r2SCAN+rVV10 on r2SCAN geometries run on interstitial metal atom, Sn, in a-SiN:H with hydrogen concentration of 20 at.%, charge state 0, averaged over cells (remark: not checked against measurements; the glass is a bond-switching model; a lower path may be missing; the guest binds to a flaw of the glass in some cells) finished: barrier to migrate 10 Å from its lowest site = 3.08 eV